{"compound": "Co3 Cu1 Ni4", "space_group": "No. 10", "method": "r2SCAN", "remark": "doubtful: it includes the strain energy of another functional's geometry", "formation energy from the elements [eV/atom]": 0.04}
{"compound": "P1 Rh1 S1", "space_group": "No. 198", "method": "HSE06", "formation energy from the elements [eV/atom]": -0.97}
{"compound": "Ba2Mg2SiGe", "space_group": "Pmc21", "method": "rSCAN", "formation energy from the elements [eV/atom]": -0.48}
{"compound": "Co1 Sc5", "space_group": "No. 12", "method": "r2SCAN+rVV10", "formation energy from the elements [eV/atom]": -0.06}
{"compound": "Nb2 Pt1 S8 Sn1", "space_group": "No. 6", "method": "r2SCAN", "remark": "doubtful: it includes the strain energy of another functional's geometry", "formation energy from the elements [eV/atom]": -0.81}
{"compound": "Au4 Mg3 Pd2 Zn3", "space_group": "No. 44", "method": "PBEsol", "formation energy from the elements [eV/atom]": -0.49}
{"compound": "Co2 S2 Sc7", "space_group": "No. 44", "method": "r2SCAN", "formation energy from the elements [eV/atom]": -0.90}
{"compound": "Al1 As3 Ga2 In3 Sb3", "space_group": "No. 157", "method": "HSE06", "formation energy from the elements [eV/atom]": -0.32}
{"compound": "Cd6 S9 Se2 Te1 Zn6", "space_group": "No. 157", "method": "MACE-MPA-0 (machine-learned potential)", "formation energy from the elements [eV/atom]": -0.67}
{"compound": "KSrRhH6", "space_group": "F-43m", "method": "mBEEF", "remark": "doubtful: it includes the strain energy of another functional's geometry", "formation energy from the elements [eV/atom]": -0.57}
{"compound": "As1 Cr1 S4", "space_group": "No. 12", "method": "SevenNet-0 (machine-learned potential)", "remark": "doubtful: it includes the strain energy of another functional's geometry", "formation energy from the elements [eV/atom]": -0.26}
{"compound": "Mn2 Si1 W1", "space_group": "No. 225", "method": "PBEsol", "formation energy from the elements [eV/atom]": -0.36}
{"compound": "ScSbTe3", "space_group": "Pnma", "method": "r2SCAN", "formation energy from the elements [eV/atom]": -0.78}
{"compound": "Bi4 Ce1 La1 Li6", "space_group": "No. 12", "method": "HSE06", "remark": "doubtful: it includes the strain energy of another functional's geometry", "formation energy from the elements [eV/atom]": -0.94}
{"compound": "Pb4 Se5 Sn1", "space_group": "No. 12", "method": "r2SCAN+SOC", "remark": "doubtful: it includes the strain energy of another functional's geometry", "formation energy from the elements [eV/atom]": -0.54}
{"compound": "Ag6 Hg1 In1 Mg4", "space_group": "No. 10", "method": "PBEsol", "formation energy from the elements [eV/atom]": -0.20}
{"compound": "Bi3 Li1 O12 Sr4", "space_group": "No. 229", "method": "r2SCAN", "formation energy from the elements [eV/atom]": -1.96}
{"compound": "Al2 La3 Mg1", "space_group": "No. 164", "method": "HSE06", "remark": "doubtful: it includes the strain energy of another functional's geometry", "formation energy from the elements [eV/atom]": -0.37}
{"compound": "trilithium tantalate (Li3TaO4)", "space_group": "No. 31", "method": "LDA", "remark": "doubtful: it includes the strain energy of another functional's geometry", "formation energy from the elements [eV/atom]": -2.71}
{"compound": "Ag1 Ba1 S1 Se2 Y1", "space_group": "No. 63", "method": "AM05", "remark": "doubtful: it includes the strain energy of another functional's geometry", "formation energy from the elements [eV/atom]": -1.59}
{"compound": "calcium metagermanate wollastonite", "space_group": "No. 2", "method": "LDA", "remark": "doubtful: it includes the strain energy of another functional's geometry", "formation energy from the elements [eV/atom]": -2.62, "experiment": "formation enthalpy = -1285.3 kJ/mol (triclinic, 298 K)"}
{"compound": "Au1 Nb2 Ta3", "space_group": "No. 123", "method": "r2SCAN-L", "remark": "doubtful: it includes the strain energy of another functional's geometry", "formation energy from the elements [eV/atom]": 0.00}
{"compound": "Pt4 Si3 Sr2", "space_group": "No. 119", "method": "PET-OMAD-S (machine-learned potential)", "formation energy from the elements [eV/atom]": -0.89}
{"compound": "Al3 As2 Ga2 N3", "space_group": "No. 5", "method": "r2SCAN", "formation energy from the elements [eV/atom]": -0.70}